Relaxed structures from a DFT study of an O vacancy near the interface of Al2O3 on In-terminated InP(001)

They can include metastable forms and reference structures, such as a clean host or a free molecule. Learned potentials proposed many of the starting structures, and made any amorphous part.

A periodic cell (Al58H2In56O97P48, charge +2), relaxed in r2SCAN:
261
Lattice="11.8136 0 0 0 11.8136 0 0.3338 0.4991 31.6408" pbc="T T T"
In 6.429 5.767 0.017
In 0.478 0.11 0.135
In 8.969 3.093 0.122
O 7.949 10.945 0.146
In 11.397 6.482 0.244
In 2.811 3.247 0.282
In 6.063 0.093 0.434
In 8.919 9.316 1.007
In 2.951 9.117 1.091
P 4.522 4.769 1.538
P 7.421 1.824 1.702
P 10.285 4.684 1.669
P 7.322 7.522 1.766
P 1.528 1.709 1.864
P 1.345 7.442 1.88
P 10.659 10.826 1.94
P 4.576 10.683 2.064
In 5.904 3.308 3.15
In 8.957 0.371 3.236
In 11.821 3.234 3.185
In 3.059 6.069 3.22
In 8.844 6.107 3.261
In 2.978 0.35 3.422
In 5.984 9.015 3.39
In 0.06 9.136 3.376
P 4.558 1.806 4.749
P 1.55 4.633 4.692
P 7.386 4.661 4.748
P 10.358 7.592 4.724
P 7.517 10.594 4.69
P 10.378 1.82 4.765
P 4.424 7.59 4.774
P 1.573 10.576 4.832
In 6.011 0.244 6.173
In 11.847 0.276 6.202
In 3.015 3.202 6.221
In 8.887 3.231 6.247
In 0.083 6.138 6.165
In 5.949 6.144 6.236
In 8.933 9.106 6.21
In 3.023 9.097 6.291
P 1.543 1.718 7.686
P 7.451 1.705 7.703
P 4.482 4.665 7.707
P 10.42 4.689 7.677
P 1.522 7.601 7.7
P 7.444 7.637 7.681
P 4.537 10.594 7.686
P 10.401 10.582 7.683
In 3.022 0.232 9.144
In 8.952 6.173 9.136
In 8.933 0.231 9.169
In 5.966 3.182 9.158
In 11.878 3.195 9.152
In 3.008 6.133 9.163
In 5.984 9.107 9.17
In 11.859 9.092 9.152
P 4.492 1.702 10.635
P 10.43 1.698 10.64
P 1.53 4.672 10.649
P 7.486 4.67 10.59
P 4.501 7.6 10.622
P 1.527 10.571 10.615
P 10.413 7.615 10.663
P 7.472 10.56 10.656
In 2.97 9.047 12.044
In 5.994 0.243 12.091
In 11.882 0.209 12.128
In 3.002 3.176 12.08
In 8.956 3.207 12.066
In 6.03 6.145 12.059
In 11.889 6.139 12.145
In 8.941 9.085 12.135
P 7.496 1.736 13.542
P 4.566 4.622 13.502
P 4.462 10.522 13.47
P 1.532 1.725 13.603
P 10.408 4.647 13.615
P 7.474 7.584 13.607
P 1.523 7.652 13.641
P 10.413 10.547 13.638
In 3.105 6.119 14.895
In 5.976 9.144 14.95
In 3.046 11.999 14.94
In 8.909 0.241 15.041
In 5.993 3.157 15.021
In 11.781 3.109 15.102
In 8.998 6.154 15.116
In 11.761 9.005 15.192
P 1.807 4.459 16.349
P 4.76 1.381 16.423
P 7.503 4.542 16.548
P 4.604 7.535 16.452
P 1.492 10.708 16.54
P 7.281 10.715 16.468
P 10.38 1.617 16.656
P 10.505 7.411 16.743
In 8.799 9.031 17.489
In 3.128 2.719 17.634
In 3.004 9.025 17.591
In 6.366 6.333 17.858
In 8.829 2.992 18.135
In 0.265 0.457 18.186
O 1.349 7.822 18.161
In 1.534 5.788 18.363
In 6.072 12.091 18.434
O 7.244 8.046 18.57
O 1.487 2.03 18.806
O 7.802 1.346 19.115
O 4.259 3.411 19.232
H 9.573 3.988 19.332
O 8.498 10.209 19.361
Al 0.963 8.655 19.634
O 3.241 6.122 19.67
O 4.223 0.612 19.757
O 2.59 9.555 19.767
O 5.505 10.148 19.808
O 0.715 4.631 19.935
O 6.054 5.732 19.86
O 11.105 9.09 19.93
Al 7.042 9.243 19.852
Al 4.495 4.916 20.117
O 11.528 11.61 20.123
Al 1.109 2.914 20.267
Al 9.931 10.708 20.279
Al 3.89 10.764 20.358
Al 4.379 2.246 20.718
O 0.966 7.286 20.847
Al 7.959 1.438 20.916
O 6.263 2.215 21.041
O 11.398 2.431 21.008
Al 2.893 6.947 21.238
O 9.525 0.486 21.312
O 2.531 2.831 21.322
O 7.16 8.212 21.344
Al 0.569 5.591 21.385
Al 6.283 6.642 21.383
O 4.686 3.971 21.638
Al 10.858 8.61 21.624
O 8.54 3.08 21.672
O 9.475 9.754 21.725
Al 11.34 0.741 21.777
O 4.593 6.618 21.855
O 3.095 10.831 22.034
Al 10.264 3.313 22.096
Al 6.728 3.658 22.085
O 2.19 5.527 22.132
O 7.294 11.959 22.09
O 4.33 1.267 22.319
O 10.928 5.022 22.26
O 6.945 5.423 22.484
O 0.343 9.367 22.514
O 1.152 0.917 22.616
Al 3.05 4.001 22.647
O 9.889 7.469 22.566
O 2.949 8.068 22.654
Al 8.373 8.631 22.693
Al 2.104 9.539 22.705
Al 5.976 1.069 22.803
Al 2.856 0.593 22.907
Al 8.926 11.502 23.009
O 10.816 11.511 23.304
O 10.916 2.447 23.497
O 6.499 2.68 23.539
Al 10.183 6.044 23.604
Al 3.877 6.585 23.618
O 1.552 3.792 23.826
O 8.441 10.005 23.909
Al 0.904 2.129 23.976
O 4.001 4.77 23.982
O 7.625 7.689 24
O 8.785 1.13 24.125
Al 11.731 10.242 24.09
Al 7.134 6.024 24.199
O 8.862 5.201 24.398
O 1.731 9.873 24.419
O 2.761 1.276 24.533
O 6.118 0.438 24.553
O 11.585 6.396 24.633
O 5.25 6.967 24.64
O 2.39 6.675 24.721
Al 7.292 1.745 24.789
Al 1.227 5.3 24.817
Al 10.21 1.687 25.124
Al 2.184 8.374 25.314
Al 8.076 8.955 25.322
O 12.014 1.462 25.437
O 6.657 4.822 25.406
O 10.886 9.523 25.435
Al 4.922 4.527 25.452
O 6.262 9.546 25.558
Al 8.458 4.173 25.899
O 9.306 7.587 25.856
O 10.196 3.402 26.009
Al 11.172 7.73 26
Al 5.289 8.143 25.983
Al 6.03 11.236 26.016
Al 3.649 1.349 26.085
O 7.8 2.534 26.211
O 4.583 2.925 26.187
O 3.578 8.536 26.348
O 1.186 4.467 26.432
O 9.661 0.497 26.483
O 1.041 8.166 26.593
O 4.508 11.746 26.704
O 8.477 9.768 26.904
Al 10.162 10.549 26.909
Al 0.715 0.953 27.012
O 4.212 5.345 26.958
Al 11.48 3.637 27.203
O 6.397 7.437 27.202
O 11.988 11.158 27.234
O 2.357 1.423 27.333
O 10.936 6.42 27.265
Al 9.175 6.632 27.329
O 6.889 12.072 27.366
O 8.488 5.05 27.461
Al 8.346 1.306 27.605
Al 2.528 4.958 27.577
Al 2.5 8.061 27.882
O 11.522 2.016 28.018
Al 4.786 3.501 27.951
O 1.836 6.402 28.294
Al 5.432 6.357 28.28
Al 7.549 8.944 28.272
O 10.716 9.416 28.406
Al 5.376 11.99 28.547
O 4.868 1.924 28.632
O 3.105 3.679 28.594
O 6.009 4.644 28.593
Al 11.955 6.138 28.648
O 4.052 7.534 28.638
O 5.935 9.735 28.591
O 8.692 7.531 28.696
O 8.345 2.668 28.776
O 11.799 4.389 28.805
Al 0.33 10.342 28.777
Al 7.742 4.26 28.925
O 1.905 9.483 28.926
Al 3.064 1.755 29.024
O 9.223 12.168 29.021
O 3.652 11.82 29.337
Al 10.697 1.224 29.417
Al 5.108 8.571 29.61
Al 9.886 8.457 29.703
O 8.376 9.615 29.758
O 6.097 7.126 29.904
O 11.248 7.062 29.873
O 11.772 11.684 29.903
O 6.447 11.992 30.032
Al 2.941 10.443 30.052
Al 8.084 11.294 30.052
O 1.702 2.029 30.166
Al 0.611 3.441 30.222
O 8.038 4.859 30.599
O 10.888 2.505 30.698
O 4.119 9.344 30.781
H 4.308 2.76 31.027
O 1.365 4.657 31.21
O 10.372 8.638 31.414
O 2.074 10.819 31.509

A periodic cell (Al58H2In56O97P48, charge +1, net moment 1 μB), relaxed in r2SCAN:
261
Lattice="11.8136 0 0 0 11.8136 0 0.3338 0.4991 31.6408" pbc="T T T"
In 6.488 5.688 0.014
In 0.483 0.105 0.098
O 7.937 10.86 0.085
In 9.008 3.042 0.179
In 2.769 3.292 0.217
In 11.493 6.324 0.198
In 6.094 0.038 0.401
In 8.943 9.243 0.938
In 2.949 9.101 1.056
P 4.527 4.749 1.518
P 7.415 1.777 1.697
P 10.301 4.653 1.7
P 1.547 1.715 1.813
P 7.326 7.492 1.753
P 1.362 7.414 1.854
P 10.654 10.79 1.886
P 4.58 10.665 2.032
In 5.905 3.289 3.133
In 8.975 0.333 3.212
In 0.035 3.213 3.185
In 3.086 6.075 3.204
In 8.86 6.11 3.253
In 0.066 9.123 3.332
In 2.995 0.356 3.377
In 5.997 9.007 3.36
P 4.555 1.806 4.731
P 10.382 1.807 4.736
P 1.565 4.643 4.673
P 7.389 4.66 4.722
P 10.37 7.601 4.707
P 7.519 10.59 4.67
P 4.433 7.603 4.758
P 1.577 10.586 4.78
In 6.025 0.258 6.149
In 0.099 6.156 6.146
In 11.866 0.287 6.172
In 3.026 3.22 6.205
In 8.902 3.241 6.216
In 5.963 6.16 6.21
In 8.948 9.121 6.191
In 3.031 9.128 6.258
P 10.419 4.716 7.647
P 1.543 1.745 7.659
P 7.456 1.733 7.673
P 4.487 4.697 7.679
P 1.528 7.641 7.669
P 7.445 7.666 7.652
P 4.54 10.627 7.658
P 10.41 10.615 7.651
In 3.038 0.281 9.12
In 8.95 0.273 9.14
In 5.981 3.227 9.13
In 11.886 3.236 9.128
In 3.021 6.181 9.135
In 8.954 6.209 9.111
In 5.994 9.149 9.145
In 11.875 9.144 9.128
P 4.495 1.77 10.602
P 10.422 1.759 10.611
P 1.528 4.734 10.61
P 7.474 4.727 10.568
P 4.509 7.651 10.592
P 10.405 7.68 10.614
P 1.545 10.627 10.585
P 7.484 10.61 10.619
In 6.016 0.317 12.044
In 8.954 3.275 12.048
In 2.99 9.109 12.025
In 11.901 0.285 12.089
In 3.022 3.269 12.054
In 6.027 6.207 12.059
In 11.887 6.223 12.094
In 8.941 9.136 12.118
P 4.518 10.578 13.412
P 1.536 1.83 13.545
P 7.466 1.832 13.512
P 4.532 4.737 13.518
P 10.384 4.773 13.563
P 7.482 7.638 13.602
P 1.52 7.715 13.595
P 10.44 10.608 13.574
In 3.107 0.288 14.825
In 8.923 0.314 14.942
In 3.065 6.224 14.946
In 5.962 3.256 15.022
In 11.841 3.308 15.017
In 6.009 9.228 14.954
In 8.982 6.218 15.152
In 11.787 9.086 15.151
P 4.7 1.508 16.372
P 1.574 10.771 16.37
P 7.377 10.78 16.405
P 10.338 1.844 16.457
P 1.699 4.686 16.469
P 4.562 7.669 16.473
P 7.458 4.649 16.599
P 10.529 7.496 16.754
In 3.03 2.827 17.579
In 8.783 9.093 17.578
In 2.999 9.151 17.698
In 0.235 0.621 17.794
In 6.274 6.433 17.907
In 8.94 3.17 18.139
In 6.197 0.444 18.383
In 1.107 6.088 18.449
O 1.235 8.146 18.355
O 7.207 8.104 18.593
O 1.371 2.131 18.741
O 8.026 1.528 19.109
O 4.248 3.392 19.162
H 9.782 4.219 19.228
Al 0.665 9.533 19.336
O 11.477 11.08 19.271
O 8.43 10.184 19.472
O 3.037 6.075 19.726
O 2.413 9.969 19.682
O 4.088 0.64 19.824
O 5.787 5.944 19.93
Al 6.934 9.245 19.931
Al 4.362 4.901 20.012
O 5.315 9.929 19.992
O 0.62 4.73 20.059
O 11.017 8.93 20.11
Al 1.048 2.974 20.247
Al 9.955 10.564 20.292
Al 3.844 10.809 20.387
Al 4.314 2.222 20.675
Al 8.047 1.479 20.883
O 6.244 2.189 21.029
O 11.387 2.449 21.05
O 9.772 0.401 21.27
O 2.503 2.884 21.272
Al 2.708 6.827 21.274
O 0.88 7.293 21.309
O 7.111 8.209 21.422
Al 6.005 6.777 21.518
O 4.663 4.017 21.556
Al 0.51 5.563 21.6
O 8.532 3.101 21.661
Al 11.077 8.468 21.777
O 9.539 9.777 21.87
O 7.402 11.982 22.017
Al 10.225 3.363 22.12
Al 6.6 3.687 22.064
O 4.29 7.011 22.069
Al 11.244 0.983 22.211
O 3.157 10.682 22.161
O 4.303 1.268 22.338
O 2.165 5.5 22.342
O 10.875 4.995 22.416
O 6.757 5.465 22.493
O 1.178 0.858 22.669
Al 6.004 1.061 22.7
Al 3.072 3.955 22.662
O 9.918 7.463 22.675
Al 8.4 8.589 22.714
O 0.378 9.453 22.724
Al 2.892 0.482 22.955
Al 2.118 9.534 22.982
Al 8.929 11.384 23.001
O 10.902 2.333 23.446
O 6.475 2.663 23.504
O 10.751 11.592 23.557
Al 10.152 6.073 23.746
O 2.722 8.097 23.806
O 1.571 3.668 23.852
O 4.134 4.679 23.912
Al 3.686 6.488 23.985
O 7.598 7.633 24.024
O 8.394 9.959 23.963
O 8.728 1.093 24.089
Al 1.086 2.007 24.113
Al 7.113 5.968 24.206
Al 11.737 10.354 24.252
O 8.839 5.118 24.379
O 6.098 12.192 24.483
O 2.779 1.256 24.553
O 11.666 6.339 24.643
O 1.728 10.312 24.583
Al 7.244 1.708 24.757
O 5.224 6.841 24.794
Al 1.112 5.059 24.927
Al 10.197 1.516 25.076
Al 8.084 8.876 25.341
Al 4.986 4.483 25.43
O 6.711 4.737 25.412
O 2.541 5.934 25.399
Al 2.308 8.829 25.418
O 12.002 1.359 25.453
O 10.902 9.48 25.499
O 6.27 9.489 25.584
O 9.387 7.475 25.767
Al 8.442 4.069 25.877
O 10.136 3.247 25.962
Al 11.286 7.701 25.981
Al 6.028 11.191 25.973
Al 3.665 1.336 26.105
O 4.588 2.892 26.147
Al 5.335 8.088 26.066
O 7.73 2.446 26.222
O 0.986 4.213 26.49
O 1.145 8.212 26.528
O 3.66 8.591 26.464
O 9.639 12.194 26.454
O 4.51 11.714 26.679
O 8.501 9.619 26.943
O 4.442 5.261 27.026
Al 10.151 10.459 26.974
Al 0.692 0.899 27.051
Al 2.571 4.997 27.208
O 11.022 6.428 27.248
O 2.341 1.364 27.313
Al 11.329 3.515 27.256
Al 9.259 6.555 27.279
O 6.485 7.376 27.252
O 11.989 11.1 27.275
O 6.876 12.004 27.347
O 8.583 4.958 27.437
Al 8.351 1.215 27.562
Al 4.787 3.548 27.922
Al 2.538 7.969 27.89
O 11.459 1.917 28.054
O 1.864 6.309 28.181
Al 5.508 6.255 28.312
Al 7.566 8.772 28.298
O 3.051 3.696 28.391
O 10.74 9.356 28.448
Al 5.357 12.021 28.512
O 4.854 1.947 28.589
Al 12.014 6.032 28.621
O 5.99 9.623 28.621
O 8.515 2.581 28.75
O 6.115 4.548 28.664
O 4.09 7.424 28.662
O 8.776 7.399 28.686
O 11.603 4.332 28.843
Al 0.346 10.289 28.818
Al 7.849 4.167 28.923
O 1.936 9.433 28.927
Al 3.041 1.817 28.96
O 9.191 12.015 28.972
O 3.651 11.837 29.308
Al 10.601 1.155 29.441
Al 5.127 8.491 29.623
Al 9.943 8.337 29.709
O 11.389 7.037 29.837
O 8.393 9.466 29.788
O 6.149 7.063 29.924
O 11.738 11.643 29.925
Al 2.98 10.433 30.013
Al 8.032 11.15 29.994
O 6.434 11.954 29.992
O 1.698 2.06 30.132
Al 0.544 3.414 30.195
O 8.122 4.781 30.604
O 10.878 2.414 30.744
H 4.255 2.936 30.848
O 4.137 9.318 30.761
O 1.278 4.682 31.166
O 10.381 8.47 31.436
O 2.099 10.82 31.467

A periodic cell (Al58H2In56O97P48, charge +1, net moment 1 μB), relaxed in r2SCAN:
261
Lattice="11.8136 0 0 0 11.8136 0 0.3338 0.4991 31.6408" pbc="T T T"
In 0.487 0.061 0.101
In 8.979 3.073 0.112
O 7.96 10.9 0.12
In 11.437 6.413 0.215
In 2.791 3.223 0.262
In 6.084 0.066 0.403
In 2.948 9.081 1.028
In 8.933 9.265 0.967
P 4.514 4.751 1.509
P 7.42 1.805 1.68
P 10.287 4.662 1.664
P 7.309 7.496 1.728
P 1.516 1.679 1.843
P 1.349 7.422 1.865
P 10.654 10.797 1.909
P 4.563 10.662 2.009
In 5.902 3.297 3.124
In 8.959 0.352 3.209
In 11.823 3.216 3.175
In 3.064 6.061 3.203
In 8.841 6.102 3.235
In 5.98 9.011 3.349
In 2.987 0.337 3.394
In 0.064 9.125 3.354
P 4.551 1.806 4.729
P 10.365 1.815 4.744
P 1.543 4.637 4.678
P 7.377 4.663 4.724
P 4.42 7.598 4.749
P 10.35 7.595 4.705
P 7.503 10.595 4.666
P 1.57 10.579 4.808
In 6.01 0.256 6.164
In 11.848 0.287 6.181
In 3.014 3.214 6.208
In 8.882 3.241 6.228
In 0.079 6.153 6.158
In 5.946 6.158 6.213
In 8.929 9.12 6.193
In 3.023 9.11 6.273
P 1.528 1.741 7.667
P 7.443 1.731 7.692
P 4.473 4.694 7.688
P 10.401 4.711 7.663
P 1.514 7.634 7.69
P 7.429 7.661 7.659
P 4.523 10.616 7.674
P 10.393 10.61 7.661
In 3.01 0.265 9.134
In 11.869 3.226 9.143
In 8.931 6.202 9.127
In 11.858 9.142 9.148
In 8.937 0.266 9.161
In 5.961 3.223 9.151
In 3.011 6.174 9.158
In 5.978 9.135 9.164
P 4.475 1.748 10.611
P 10.414 1.748 10.641
P 1.516 4.72 10.622
P 7.456 4.722 10.597
P 4.498 7.643 10.628
P 10.388 7.669 10.628
P 1.509 10.635 10.623
P 7.467 10.601 10.633
In 2.974 9.117 12.048
In 5.991 0.297 12.062
In 2.997 3.238 12.063
In 8.938 3.262 12.074
In 6.012 6.193 12.109
In 11.873 6.208 12.105
In 8.925 9.127 12.131
In 11.872 0.287 12.163
P 7.449 1.805 13.531
P 4.518 4.672 13.531
P 4.492 10.586 13.454
P 1.528 1.839 13.615
P 10.383 4.749 13.586
P 7.482 7.64 13.638
P 1.504 7.704 13.592
P 10.383 10.599 13.626
In 3.092 0.288 14.903
In 3.037 6.179 14.921
In 8.858 0.295 15.012
In 5.951 9.182 14.987
In 5.973 3.228 15.057
In 11.808 3.304 15.103
In 9.011 6.213 15.172
In 11.792 9.081 15.167
P 4.517 7.596 16.427
P 1.55 10.752 16.384
P 4.687 1.52 16.483
P 10.31 1.779 16.523
P 1.635 4.774 16.523
P 7.263 10.774 16.489
P 7.468 4.635 16.594
P 10.545 7.514 16.775
In 3.025 2.956 17.586
In 8.785 9.096 17.557
In 3.202 9.31 17.732
In 0.249 0.564 17.838
In 6.258 6.435 17.866
In 8.793 3.037 18.134
O 1.388 8.333 18.442
In 6.006 0.3 18.482
In 1.258 6.253 18.549
O 7.199 8.112 18.583
O 1.427 2.07 18.704
O 7.804 1.364 19.105
O 4.174 3.54 19.21
H 9.597 3.978 19.337
O 8.48 10.217 19.413
O 11.6 11.125 19.454
Al 0.713 9.535 19.552
O 3.037 6.296 19.823
O 4.221 0.667 19.859
O 0.657 4.66 19.948
O 5.856 5.904 19.873
Al 7.034 9.262 19.925
O 10.93 8.912 20.029
O 5.527 10.212 19.951
Al 4.315 5.052 20.118
Al 1.075 2.928 20.189
Al 9.977 10.555 20.309
O 2.245 9.813 20.548
Al 3.922 10.83 20.519
Al 4.324 2.334 20.704
Al 8.019 1.425 20.888
O 6.245 2.222 21.036
O 11.435 2.381 21.019
O 2.498 2.863 21.243
O 0.689 7.178 21.204
O 9.75 0.415 21.275
Al 6.157 6.705 21.444
Al 2.664 7.029 21.449
O 7.137 8.207 21.39
Al 0.535 5.456 21.497
O 8.553 3.048 21.634
O 4.66 4.048 21.585
Al 11.08 8.317 21.659
O 9.435 9.807 21.839
O 4.464 6.754 21.979
O 7.361 11.995 22.049
Al 10.256 3.288 22.064
Al 6.692 3.677 22.059
Al 11.299 0.927 22.203
O 2.18 5.462 22.227
O 10.879 4.929 22.337
O 3.49 10.861 22.319
O 4.292 1.499 22.423
O 6.877 5.434 22.472
O 0.276 9.495 22.478
Al 2.092 9.701 22.481
Al 3.068 3.924 22.635
O 9.883 7.431 22.62
O 1.248 0.844 22.706
Al 5.985 1.119 22.729
Al 8.408 8.604 22.716
O 2.703 8.106 22.951
Al 8.946 11.372 22.985
Al 2.985 0.555 23.062
O 10.952 2.309 23.424
O 6.542 2.696 23.52
O 10.8 11.567 23.542
Al 10.157 6.004 23.642
Al 3.912 6.411 23.706
O 1.583 3.71 23.84
O 4.079 4.612 23.981
O 7.622 7.645 24.01
O 8.405 9.974 23.974
O 8.775 1.087 24.079
Al 1.083 2.047 24.104
Al 11.772 10.229 24.11
Al 7.114 5.984 24.214
O 1.737 10.021 24.317
O 8.838 5.136 24.384
O 6.091 0.432 24.506
O 11.612 6.32 24.608
O 2.772 1.277 24.653
O 5.311 6.837 24.669
Al 7.301 1.71 24.75
Al 1.239 5.218 24.818
O 2.472 6.481 24.798
Al 2.253 8.356 24.95
Al 10.226 1.543 25.08
Al 8.079 8.888 25.333
O 6.693 4.753 25.434
O 10.886 9.476 25.424
O 12.029 1.479 25.494
Al 4.978 4.414 25.462
O 6.274 9.512 25.551
O 9.344 7.519 25.81
Al 8.475 4.103 25.88
Al 11.23 7.697 25.932
Al 5.309 8.105 25.937
O 10.204 3.324 25.955
Al 6.039 11.205 25.966
O 3.595 8.529 26.118
Al 3.681 1.302 26.18
O 7.801 2.467 26.199
O 4.627 2.847 26.232
O 1.126 8.147 26.338
O 1.196 4.367 26.424
O 9.661 0.423 26.461
O 4.529 11.68 26.726
O 8.495 9.684 26.916
Al 10.168 10.475 26.877
O 4.258 5.265 26.953
Al 0.721 0.908 27.051
Al 11.479 3.561 27.166
O 10.995 6.434 27.238
O 6.447 7.409 27.166
O 11.977 11.117 27.213
Al 9.229 6.59 27.296
O 6.899 12.018 27.339
O 2.364 1.367 27.394
O 8.561 4.994 27.441
Al 2.55 4.915 27.537
Al 8.353 1.249 27.573
Al 2.509 8.06 27.622
O 11.513 1.972 28.036
Al 4.81 3.459 27.977
Al 5.445 6.303 28.197
O 1.858 6.398 28.175
Al 7.557 8.866 28.26
O 4.073 7.547 28.434
O 10.735 9.353 28.394
Al 5.392 11.919 28.53
O 4.878 1.871 28.648
O 3.123 3.655 28.602
O 6.057 4.597 28.569
Al 12.002 6.105 28.609
O 5.959 9.699 28.593
O 8.715 7.455 28.683
Al 0.333 10.298 28.747
O 8.391 2.618 28.757
O 11.807 4.354 28.765
O 1.917 9.448 28.796
Al 7.79 4.217 28.894
O 9.214 12.103 29
Al 3.086 1.71 29.064
Al 10.665 1.184 29.412
O 3.672 11.767 29.356
Al 5.07 8.514 29.522
Al 9.91 8.387 29.684
O 8.388 9.535 29.758
O 11.285 7.002 29.853
O 6.028 7.056 29.853
O 11.767 11.649 29.875
Al 2.921 10.363 29.977
Al 8.085 11.219 30.026
O 6.46 11.941 30.013
O 1.709 2.002 30.181
Al 0.599 3.408 30.187
O 8.054 4.826 30.575
O 10.883 2.471 30.689
O 4.07 9.239 30.716
H 4.298 2.732 31.016
O 1.346 4.638 31.178
O 10.393 8.568 31.399
O 2.039 10.736 31.434
In 6.753 6.233 31.601
